First-principles data

r2SCAN predicts that ScCuAg (I4mm) has an elastic shear modulus of 43.1 GPa, an E of 114 GPa, a Poisson coefficient of 0.32, a ρ_calc of 7.16 g/cm^3, a bulk modulus −V(∂P/∂V) of 105 GPa and a universal anisotropy index (5G_V/G_R + K_V/K_R − 6) of 1.5.

r2SCAN predicts that BaCoNiGe₂ (I-4m2) has an elastic shear modulus of 33.6 GPa, an E of 84.9 GPa, a Poisson coefficient of 0.26, a ρ_calc of 6.56 g/cm^3, a bulk modulus −V(∂P/∂V) of 58.7 GPa and a universal anisotropy index (5G_V/G_R + K_V/K_R − 6) of 1.3.

r2SCAN predicts that Pd₇Pt₂ (P-31m) has an elastic shear modulus of 60.4 GPa, an E of 165 GPa, a Poisson coefficient of 0.36, a ρ_calc of 13.9 g/cm^3, a bulk modulus −V(∂P/∂V) of 201 GPa and a universal anisotropy index (5G_V/G_R + K_V/K_R − 6) of 0.86.

r2SCAN predicts that ordered ScMg₀.₅Zn₀.₅ (P4/mmm) has an elastic shear modulus of 33.2 GPa, an E of 84.5 GPa, a Poisson coefficient of 0.27, a ρ_calc of 3.56 g/cm^3, a bulk modulus −V(∂P/∂V) of 61.2 GPa and a universal anisotropy index (5G_V/G_R + K_V/K_R − 6) of 4.3.